{"formula": "MoSi₂", "sg": "I4/mmm", "case": "Li diffusing by the vacancy mechanism, replacing silicon, with a silicon-site vacancy as its partner", "xc": "PBEsol on r2SCAN geometries", "remark": "not checked against measurements; activation energies built on it missed their lab check", "Em in the (001) plane [eV]": 0.43, "upper-bound activation energy for migration in three dimensions [eV]": 1.82, "highest transition-state energy among the impurity hops, referenced to the ground-state impurity–vacancy complex [eV]": 0.09}
{"formula": "NbSi₂", "sg": "P6₂22", "case": "interstitial Si", "xc": "r²SCAN", "remark": "this method missed its lab check on diffusion in compounds", "migration barrier in the basal plane [eV]": 0.58, "activation enthalpy of diffusion perpendicular to c, ΔHf + ΔHm, at stoichiometry and 300 °C [eV]": 3.74, "migration barrier along c [eV]": 0.58, "activation energy for diffusion along c (formation + migration), stoichiometric crystal at 300 °C [eV]": 3.74}
{"formula": "alpha-quartz SiO₂", "sg": "P3₂21", "case": "Ca diffusing interstitially, path: the lowest for long-range travel along one line, charge +2", "xc": "r²SCAN", "remark": "not checked against measurements", "migration energy barrier [eV]": 0.17, "migration volume (positive if pressure raises the barrier) [Å³]": 2.5, "strain derivative of the migration barrier for biaxial strain in the (001) plane (tensile positive) [meV/%]": -27, "min. dE_m/dε over orientations (uniaxial stress ∥ [100], tensile ε > 0) [meV/%]": -58, "(∂Em/∂ε)_max over orientations, uniaxial stress along [100], tension positive [meV/%]": 14}
{"formula": "V₂AlC", "sg": "P6₃/mmc", "case": "Si diffusing by the vacancy mechanism, replacing aluminum, with an aluminum-site vacancy as its partner", "xc": "r²SCAN", "remark": "not checked against measurements; activation energies built on it missed their lab check", "Em in the (001) plane [eV]": 0.91, "highest transition-state energy among the impurity hops, referenced to the ground-state impurity–vacancy complex [eV]": 0.67}
{"formula": "Ni₅Al₃", "sg": "Cmmm", "case": "interstitial Al, in the setting with a < b", "xc": "RPBE", "remark": "the same calculation in r2SCAN missed its lab check on diffusion in compounds; its lowest form is Al on Ni's site plus Ni interstitial; a lower path may exist", "migration energy along a [eV]": 0.89, "activation energy for diffusion along a (formation + migration), stoichiometric crystal at 300 °C [eV]": 4.49, "activation energy for a-axis migration, measured from the lowest-lying metastable configuration on the path [eV]": 0.45, "activated-state energy for defect transport in the a direction, measured from the unreconstructed structure [eV]": 0.43, "Em along b [eV]": 1.34, "Qb (formation plus migration), stoichiometric composition at 300 °C [eV]": 4.94}
{"formula": "Cu2Al3", "sg": "P-3m1", "case": "Al vacancy", "xc": "RPBE", "remark": "the same calculation in r2SCAN missed its lab check on diffusion in compounds; its lowest form is Cu vacancy plus Cu on Al's site", "migration barrier in the basal plane [eV]": 0.76, "activation enthalpy of diffusion perpendicular to c, ΔHf + ΔHm, at stoichiometry and 300 °C [eV]": 0.93, "Em (⊥ c) from the lowest metastable minimum on the path [eV]": 0.62, "migration barrier along c [eV]": 0.83, "activation energy for diffusion along c (formation + migration), stoichiometric crystal at 300 °C [eV]": 1.01, "migration barrier along the c axis relative to the lowest metastable state on the path [eV]": 0.69}
{"formula": "diffusion of the pair of substitutional S and a vacancy on Ni sites in bulk CsCl-type NiAl", "xc": "RPBE", "remark": "not checked against measurements", "activation energy for migration [eV]": 2.48}
{"formula": "the Pt adatom on Al/Pt-terminated fluorite PtAl2(110)", "case": "ideal cut", "xc": "GGA-PBEsol", "remark": "the same calculation in r2SCAN missed its lab check on pure metals' adatoms; this ideal face wouldn't be stable in equilibrium", "activation energy for migration along [1̄10] [eV]": 2.18, "migration energy perpendicular to [1̄10] [eV]": 2.77}
{"formula": "Ir", "sg": "Fm-3m", "case": "Si migration by the vacancy mechanism, on Ir's site, paired with a vacancy of Ir", "xc": "r²SCAN", "remark": "not checked against measurements", "Em (3D) [eV]": 1.70, "highest transition-state energy among the impurity hops, referenced to the ground-state impurity–vacancy complex [eV]": 0.09, "impurity–vacancy binding energy (positive if attractive) [eV]": 0.15}
{"formula": "Ti₂AlC", "sg": "P6₃/mmc", "case": "Co diffusing interstitially", "xc": "PBEsol on r2SCAN geometries", "remark": "not checked against measurements", "Em in the (001) plane [eV]": 0.56, "upper-bound activation energy for migration in three dimensions [eV]": 5.01, "transition-state solution energy of Co, highest saddle, vs. elemental bulk Co [eV]": 1.23}
{"formula": "diffusion of the interstitial N along the Σ5 (310)[001] symmetric tilt grain boundary in L12 Al3Sc", "xc": "GGA-PBEsol", "remark": "not checked against measurements", "migration energy barrier in the [001] direction [eV]": 0.98, "migration energy barrier in the [13̄0] direction [eV]": 1.78, "lowest-direction migration energy relative to bulk [eV]": -0.12, "migration barrier in the easiest direction minus the bulk's, plus the segregation energy [eV]": -1.13}
{"formula": "CuAl₂", "sg": "I4/mcm", "case": "Ti diffusing by the vacancy mechanism, replacing aluminum, with an aluminum-site vacancy as its partner", "xc": "PBEsol on r2SCAN geometries", "remark": "not checked against measurements; activation energies built on it missed their lab check", "Em in the (110) plane [eV]": 1.39, "upper-bound activation energy for migration in three dimensions [eV]": 2.67, "highest transition-state energy among the impurity hops, referenced to the ground-state impurity–vacancy complex [eV]": 1.32}